Calculated properties

CuBaSi (space group P-6m2), (11-20) surface, 8.2-Å-thick slab by DFT-PBEsol => surface energy 0.85 J/m²
AlSr2GeAs (space group P2_1/m), (100) surface, 14.6-Å-thick slab by LAK (remark: doubtful: it includes the strain energy of another functional's geometry) => surface energy 0.35 J/m²
Cu3Ca2O5 (space group Cmmm), (100) surface, 5.8-Å-thick slab by SevenNet-l3i5 (machine-learned potential) => surface energy 0.97 J/m²
Cs3IrF6 (space group C2/m), (010) surface, 12.8 Å film by DFT-PBEsol => surface energy 0.25 J/m²
ZrRb2Cl4Br2 (space group C2/m), (010) surface, 10.9-Å-thick slab by HSEsol (remark: doubtful: it includes the strain energy of another functional's geometry) => surface energy 0.07 J/m²
NiTaSi (space group Pnma), (100) surface, 6.2-Å-thick slab by DFT-HSE06 (remark: doubtful: it includes the strain energy of another functional's geometry) => surface energy 3.24 J/m²
ZnCoY2 (space group P4/mmm), (110) surface, 7.2-Å-thick slab by DFT-r2SCAN (remark: doubtful: it includes the strain energy of another functional's geometry) => surface energy 1.33 J/m²
Sn2AuNi (space group Pmmn), (100) surface, 5.8-Å-thick slab by SevenNet-l3i5 (machine-learned potential) => surface energy 0.58 J/m²
NbTaCr2C4 (space group R-3m), (11-20) surface, 7.7-Å-thick slab by HISS (remark: doubtful: it includes the strain energy of another functional's geometry) => surface energy 3.89 J/m²
Zn2AuCa (space group Cmcm), (010) surface, 9.9-Å-thick slab by DFT-r2SCAN => surface energy 0.76 J/m²
Nb10Ta (space group C2/m), (001) surface, 14.1-Å-thick slab by DFT-r2SCAN => surface energy 2.44 J/m²
V2CS (space group R-3m), (11-20) surface, 9.1-Å-thick slab by DFT (LDA) (remark: doubtful: it includes the strain energy of another functional's geometry) => surface energy 2.66 J/m²
CuNaF3 (space group Pnma), (001) surface, 10.7-Å-thick slab by r2SCAN+D4 (remark: doubtful: the cells may differ in a second way, such as a distortion that only some of them made, so their differences needn't come from the stated change) => surface energy 0.50 J/m²
SnHg3Se4 (space group I-42m), (100) surface, 9.4 Å film by DFT-r2SCAN => surface energy 0.27 J/m²
RhTa (space group P4/mmm), (101) surface, 4.6-Å-thick slab by DFT-PBEsol => surface energy 2.40 J/m²
BeRb4P2 (space group R-3m), (11-20) surface, 14.4-Å-thick slab by DFT-PBEsol => surface energy 0.30 J/m²
SnInBr3 (space group R-3), (0001) surface, 14.2-Å-thick slab by DFT-r2SCAN (remark: doubtful: it includes the strain energy of another functional's geometry) => surface energy 0.03 J/m²
ZrPd2Si2 (space group Cmc21), (010) surface, 11.2 Å film by r2SCAN+D3(BJ)-ATM+SOC (remark: doubtful: it includes the strain energy of another functional's geometry) => surface energy 2.16 J/m²
NiYLa2 (space group Pnma), (100) surface, 10.4-Å-thick slab by DFT (LDA) (remark: doubtful: it includes the strain energy of another functional's geometry) => surface energy 1.25 J/m²
BiPr2O2 (space group I4/mmm), (101) surface, 11.3-Å-thick slab by MACE-MPA-0 (machine-learned potential) => surface energy 0.64 J/m²
ZrTi2C3 (space group I4/mmm), (100) surface, 9.4 Å film by DFT-HSE06 (remark: doubtful: it includes the strain energy of another functional's geometry) => surface energy 3.52 J/m²
Ga5P2As2Sb (space group C2), (100) surface, 4.5-Å-thick slab by DFT-PBEsol => surface energy 1.15 J/m²
Pt5Au4 (space group I4/mmm), (110) surface, 12.0 Å film by vdW-DF3-opt2 (remark: doubtful: it includes the strain energy of another functional's geometry) => surface energy 1.65 J/m²
Al2InP3 (space group Cc), (010) surface, 17.8-Å-thick slab by WC (remark: doubtful: it includes the strain energy of another functional's geometry) => surface energy 0.87 J/m²